DFT results

- ZnNa2F5 [Immm]: r2SCAN ωp 1.68 eV, RMS Fermi velocity 2.44 ×10⁵ m/s, ρ·λ 45.9 ×10⁻¹⁶ Ω m², minimum plasma energy ħω_p 0.24 eV, largest intraband plasma frequency 2.22 eV, product of bulk resistivity and mean free path (ρ0λ) along the optimal axis 26.7 ×10⁻¹⁶ Ω m²
- Ga4ScY [Immm]: r2SCAN R(450 nm) 48 %, R(550 nm) 47 %, R(633 nm) 50 %, R(650 nm) 51 %
- Pd2Pt6In [C2/m]: r2SCAN mean imaginary part of the interband dielectric function from 800 to 2500 nm 48
- LaNaTe2O8 [I-4]: r2SCAN shifted to the HSE06 gap direct optical absorption onset E_onset at 1 μm⁻¹ 4.35 eV, calculated absorption edge offset above Eg 0.03 eV, direct optical absorption onset E_onset at 10 μm⁻¹ 4.87 eV, direct absorption coefficient at 589 nm 0.00 per μm, photovoltaic efficiency limit of a 0.5 μm film from direct optical transitions 0.0 %